Simulation summary

compound  space group  system  theory  result
ScAgCd2  Fm-3m  +0.8% biaxial strain in the (111) plane  HSEsol  calculated energy gap 0.0 eV
Cu4Ca2SeS3  #8  -  r2SCAN  m_e* 0.20 m₀